Calculations on rhombohedral sodium lutetium selenide NaLuSe$_{2}$ (No. 166) with r2SCAN+rVV10 shifted to the HSE06 gap yield an ordinary refractive index at 589 nm of 2.55 and an index of refraction along c at a wavelength of 589 nm of 2.38.
With r2SCAN+rVV10 shifted to the HSE06 gap, we obtain for orthorhombic dipotassium tritelluride (K$_{2}$Te$_{3}$) (No. 62) a n (E ∥ a, λ = 589 nm) of 5.80, a refractive index at 589 nm for light polarized along b of 2.07 and an index of refraction along c at a wavelength of 589 nm of 3.93.
Calculations on Rb2ThBr4Cl2 (C2/m) with r2SCAN+rVV10 shifted to the HSE06 gap yield an index of refraction at 589 nm approximately perpendicular to the bc-plane of 1.77, a refractive index at 589 nm for light polarized along b of 1.81 and an index of refraction at 589 nm for light polarized 6° from the c-axis of 1.81.
Calculations on rhombohedral cesium thallium actinium chloride CsTl$_{2}$AcCl$_{6}$ (No. 146) with r2SCAN+rVV10 shifted to the HSE06 gap yield an ordinary refractive index at 589 nm of 1.82 and an index of refraction along c at a wavelength of 589 nm of 1.80.